Q: What does PBE give for GaIn₃Te₂Se₂ [F222] (under biaxial strain of +1.5% in the (010) plane, other dimensions fixed)?
A: The total energy per atom referenced to zero strain is 2.216 meV/atom and the mean in-plane stress (negative in compression) is 0.792 GPa.

Q: What does MACE-MPA-0 (machine-learned potential) give for Ge2Sb2Te5 [Cm] (+3% uniaxial strain along [001], other dimensions held)?
A: The total energy per atom referenced to zero strain is 3.919 meV/atom and the axial stress under uniaxial loading (tensile positive) is 1.251 GPa.

Q: What does PBEsol give for Ge₃Si [P-4m2] (under biaxial strain of -3% in the (100) plane, other dimensions fixed)?
A: The total energy per atom referenced to zero strain is 25.43 meV/atom and the mean in-plane stress (negative in compression) is -6.473 GPa.

Q: What does GFN1-xTB (tight binding) give for InAl₃As₄ [P-43m] (-0.5% axial strain in the [110] direction)?
A: The total energy per atom referenced to zero strain is 0.075 meV/atom and the axial stress under uniaxial loading (tensile positive) is -0.254 GPa.

Task: estimate the PET-OMat-S (machine-learned potential) result for NiSnNb2O8 [C2/m] (-1% biaxial strain in the (001) plane).
Answer: total energy per atom referenced to zero strain 1.691 meV/atom and mean in-plane stress (negative in compression) -1.852 GPa

Task: estimate the PET-OMAD-S (machine-learned potential) result for 4H-Ag [P6₃/mmc] (sheared by +1.5% between the [0001] and [11-20] axes).
Answer: total energy per atom referenced to zero strain 0.480 meV/atom and τ 0.597 GPa

Q: What does rev-vdW-DF2 give for SnPb₃O₄ [Pm] (+2% isotropic strain within the (001) plane)?
A: The total energy per atom referenced to zero strain is 3.699 meV/atom and the mean in-plane stress (negative in compression) is 1.697 GPa.

Q: What does PBEsol give for TiHfSr₂O₆ [P4mm] (under biaxial strain of +4.5% in the (001) plane, other dimensions fixed)?
A: The total energy per atom referenced to zero strain is 58.26 meV/atom and the mean in-plane stress (negative in compression) is 14.43 GPa.